DFT results

[DFT-PBEsol] HgPdF₆ [R-3]: isotropic shear modulus μ (Hill approximation) = 11.83 GPa, polycrystalline Young's modulus (Hill) = 31.41 GPa, second-order elastic constant C11 = 42.49 GPa, second-order elastic constant C12 = 15.26 GPa, second-order elastic constant C13 = 28.32 GPa
[DFT-PBEsol] Pt3Ag5 [Cmmm]: isotropic shear modulus μ (Hill approximation) = 43.16 GPa, polycrystalline Young's modulus (Hill) = 119.3 GPa, E − E(R-3m) = 50.84 meV/atom, Hill-averaged Poisson ratio = 0.382, polycrystalline P-wave velocity = 3.927 km/s, aggregate shear-wave velocity VS = 1.714 km/s